Calculated properties

rock-salt MgS in Fm-3m, at 5 GPa | PET-MAD-S 1.6 (machine-learned potential) | lattice thermal conductivity at 300 K, averaged over x, y and z 31.03 W/m-K | orientation-averaged phonon thermal conductivity at 300 K for isotopically pure material 33.56 W/m-K
ordered AlSb₀.₂₅P₀.₇₅ in P4̄3m, cubic | GGA-PBEsol | lattice thermal conductivity at 300 K, averaged over x, y and z 32.22 W/m-K | orientation-averaged phonon thermal conductivity at 300 K for isotopically pure material 32.88 W/m-K
delafossite CuGaO2 in R-3m, at 10 GPa | GGA-PBEsol (remark: doubtful) | lattice thermal conductivity at 300 K, averaged over x, y and z 37.43 W/m-K | c-axis κ_lat at 300 K 48.53 W/m-K | orientation-averaged phonon thermal conductivity at 300 K for isotopically pure material 38.16 W/m-K
rocksalt SSr in Fm3̄m, cubic, ε_[111] = +1.2%, uniaxial | PET-MAD-S 1.6+D3(BJ) (machine-learned potential) | lattice thermal conductivity at 300 K, averaged over x, y and z 13.67 W/m-K | in-plane (⊥ c) lattice thermal conductivity at 300 K 13.69 W/m-K | c-axis κ_lat at 300 K 13.64 W/m-K | orientation-averaged phonon thermal conductivity at 300 K for isotopically pure material 13.78 W/m-K
InAlSb2 in P3m1 | PET-OMAD-S (machine-learned potential) | lattice thermal conductivity at 300 K, averaged over x, y and z 10.58 W/m-K | in-plane (⊥ c) lattice thermal conductivity at 300 K 11.43 W/m-K | c-axis κ_lat at 300 K 8.883 W/m-K | orientation-averaged phonon thermal conductivity at 300 K for isotopically pure material 10.65 W/m-K
delafossite AgInO₂ | PET-OMAD-S (machine-learned potential) | lattice thermal conductivity at 300 K, averaged over x, y and z 12.43 W/m-K | in-plane (⊥ c) lattice thermal conductivity at 300 K 10.94 W/m-K | c-axis κ_lat at 300 K 15.40 W/m-K | orientation-averaged phonon thermal conductivity at 300 K for isotopically pure material 12.48 W/m-K
MgSiO3 in R-3c | GGA-PBEsol (remark: doubtful) | lattice thermal conductivity at 300 K, averaged over x, y and z 3.624 W/m-K | in-plane (⊥ c) lattice thermal conductivity at 300 K 3.588 W/m-K | orientation-averaged phonon thermal conductivity at 300 K for isotopically pure material 3.634 W/m-K; vs observed: MgSiO3 (enstatite, Pbca): thermal conductivity 4.5 W/(m K) (298 K, average of literature measurements, mostly 20-35 C), thermal conductivity 4.34 W/(m K) (293 K)
diamond (C), at p = 5 GPa | GGA-PBEsol | lattice thermal conductivity at 300 K, averaged over x, y and z 2461 W/m-K | orientation-averaged phonon thermal conductivity at 300 K for isotopically pure material 3376 W/m-K; vs observed: C (diamond, Fd-3m) at ambient pressure: thermal conductivity 2000 W/(m K) (293 K)
ordered Mg₀.₅Hg₀.₅S in P4̄m2, tetragonal, (001) biaxial strain, ε = +2% | PET-OMat-S (machine-learned potential) | lattice thermal conductivity at 300 K, averaged over x, y and z 2.554 W/m-K | in-plane (⊥ c) lattice thermal conductivity at 300 K 3.159 W/m-K | c-axis κ_lat at 300 K 1.346 W/m-K | orientation-averaged phonon thermal conductivity at 300 K for isotopically pure material 2.592 W/m-K
Be8Se5S3 in I-4m2 | GGA-PBEsol | lattice thermal conductivity at 300 K, averaged over x, y and z 60.55 W/m-K | in-plane (⊥ c) lattice thermal conductivity at 300 K 61.56 W/m-K | c-axis κ_lat at 300 K 58.52 W/m-K | orientation-averaged phonon thermal conductivity at 300 K for isotopically pure material 80.11 W/m-K
lithium niobite (LiNbO₂), at p = 16 GPa | PET-MAD-S 1.6 (machine-learned potential) | lattice thermal conductivity at 300 K, averaged over x, y and z 31.39 W/m-K | in-plane (⊥ c) lattice thermal conductivity at 300 K 41.77 W/m-K | c-axis κ_lat at 300 K 10.64 W/m-K | orientation-averaged phonon thermal conductivity at 300 K for isotopically pure material 31.73 W/m-K
Be₂CaP₂ in P3̄m1, trigonal | PET-OMAD-S (machine-learned potential) | lattice thermal conductivity at 300 K, averaged over x, y and z 24.02 W/m-K | in-plane (⊥ c) lattice thermal conductivity at 300 K 26.55 W/m-K | c-axis κ_lat at 300 K 18.98 W/m-K | orientation-averaged phonon thermal conductivity at 300 K for isotopically pure material 24.78 W/m-K